K2CdSiTe4, (100) surface slab, slab thickness of about 13 Å, indexed in the ordered cell, Te atoms nearest the surface replaced with S by r2SCAN => electron affinity 3.37 eV
ScHf5C6 (C2/m), (010) surface, 9.8 Å film by optB88-vdW (remark: doubtful: it includes the strain energy of another functional's geometry) => surface energy 3.76 J/m²
VRh3 (#221) by OFR2 => density of states within about 0.4 eV of the Fermi level 0.719 states/eV per atom
Ag2Rh2Pt5 (#44) by PET-OMAD-S (machine-learned potential) => shear modulus (Hill average) 72.68 GPa, Young's modulus (Hill average) 197.2 GPa, highest zone-centre vibration of the computed cell 204.2 cm⁻¹, energy of mixing from Rh4Pt5 and Ag4Pt5 in the I4/mmm structure 75.26 meV/atom, Poisson's ratio (Hill average) 0.357, longitudinal speed of sound in a polycrystal 4.348 km/s